Simulation summary

| Formula | Symmetry | System | Theory | Result |
|---|---|---|---|---|
| Cl8Hg2K2Pd | C2/m, monoclinic | - | rVV10 | formation enthalpy -1.20 eV per atom |
| In2Ga3P5 | Cm | - | HSE06 | a 13.19 Å; cell parameter along the b axis 3.974 Å; lattice constant c 9.773 Å; crystallographic density Dx 4.413 g/cm3; mean NN distance 2.401 Å; cell angle beta (conventional cell) 119.2 deg |
| KLiO4Se | Imm2, orthorhombic | Imm2 order | MACE-MPA-0 (machine-learned potential) | formation enthalpy -1.31 eV per atom |
| CdFeIr2 | Fm-3m, cubic | - | PBEsol | elastic tensor component C12 213.2 GPa; elastic tensor component C44 111.2 GPa; maximum local spin moment 3.165 Bohr magnetons; Poisson's ratio from the Hill-averaged bulk and shear moduli 0.374; polycrystalline longitudinal elastic wave velocity vl 4.503 km/s; shear sound speed (polycrystalline) 2.020 km/s |